* TaNbW$_{2}$O$_{8}$ (space group Cmm2): SevenNet-l3i5 (machine-learned potential) (remark: doubtful: it relaxed to a cell whose proportions differ from the given one's by over 8%) VRH shear modulus G 65.60 GPa, VRH Young's modulus 177.3 GPa, Γ-point frequency of the computational cell's topmost phonon branch 725.6 1/cm, formation energy referenced to the P$\bar{4}$21m phases of NbWO$_{4}$ and TaWO$_{4}$ -1.394 meV per atom, Poisson's ratio (Voigt–Reuss–Hill average) 0.351, longitudinal wave speed c$_{L}$ in a polycrystal 5.831 km/s
* AsSbSTe$_{2}$ (space group C2/m): SevenNet-l3i5+D3(BJ) (machine-learned potential) VRH shear modulus G 15.74 GPa, VRH Young's modulus 41.03 GPa, Γ-point frequency of the computational cell's topmost phonon branch 275.7 1/cm, Poisson's ratio (Voigt–Reuss–Hill average) 0.304